First-principles data

Within optB88-vdW, MgRuGa in Pmmm (+2.4% biaxial strain in the (100) plane) is found to have a D(E) averaged from about 0.2 eV below to about 0.2 eV above EF of 0.684 states/eV per atom, a mean Fermi velocity ⟨vF⟩ of 4.091 10⁵ m/s, an energy difference ΔE with respect to the unstrained lattice of 8.286 meV per atom and a mean in-plane stress (negative in compression) of 2.870 GPa. Within DFT-r2SCAN, CdPb6Se7 in No. 139 (+1% biaxial strain in the (110) plane, other dimensions held) is found to have an energy difference ΔE with respect to the unstrained lattice of 2.201 meV per atom and a mean in-plane stress (negative in compression) of 1.176 GPa. Within DFT-PBEsol, Pt3Nb2Ta in No. 123 is found to have a lowest zone-centre optic mode frequency (negative when imaginary) of 73.90 cm-1, an e-ph resistivity at 300 K (I ∥ ab) of 9.728 micro-ohm cm, a ρph(300 K) along c of 11.32 micro-ohm cm, an electron-phonon coupling constant λ of 0.335 and an electron MFP at 300 K of 9.262 nm. Rb2TeF4Br2 in I4/mmm was studied in SevenNet-l3i5 (machine-learned potential), where its bulk modulus K equals 13 GPa. NbScSr2O6 in No. 12 (+2.4% shear strain between [001] and [010]) was studied in DFT-r2SCAN, where its average nearest-neighbor distance ⟨dNN⟩ equals 2.109 Å, its shortest O–X distance (X in the first shell) equals 1.981 Å and its longest O bond length in the first coordination shell equals 2.103 Å. ZnNa2SiS4 in No. 82 was studied in DFT-r2SCAN (remark: without LO-TO splitting), where its top zone-centre optical mode equals 517 cm-1. Within DFT-HSE06, Pt5Mg in No. 65 is found to have a D(E) averaged from about 0.2 eV below to about 0.2 eV above EF of 0.571 states/eV per atom. Within optB86b-vdW, GaAu2CaGe in No. 107 (on the lattice of CaRh2GaGe) is found to have a D(E) averaged from about 0.2 eV below to about 0.2 eV above EF of 0.407 states/eV per atom. RbAg3TeSe in P3m1 was studied in DFT-HSE06, where its highest Gamma-point phonon wavenumber of the calculated cell equals 243.6 cm-1. Within DFT-PBEsol, Y3MgS in No. 221 is found to have a cell volume per atom of 27.7 Å^3/atom. Within r²SCAN+D3(BJ), ScBa2O3F in No. 129 is found to have a cell volume per atom of 16.6 Å^3/atom. InZn3ScO6 in No. 160 was studied in DFT-PBEsol, where its Debye temperature ΘD from the average sound velocity equals 426.5 K. NbLu2LiO6 in No. 146 was studied in DFT-r2SCAN (remark: without LO-TO splitting), where its top zone-centre optical mode equals 725 cm-1. Within DFT-r2SCAN, In2CuAuTe4 in No. 121 (remark: without LO-TO splitting) is found to have a top zone-centre optical mode of 173 cm-1. GeSi5C6 in No. 21 (on the lattice of SnSi5C6) was studied in r²SCAN+rVV10, where its theoretical Eg^dir equals 1.821 eV. B3GaP4 in No. 156 was studied in WC (remark: doubtful: it includes the strain energy of another functional's geometry), where its heat of formation equals -0.21 eV atom⁻¹.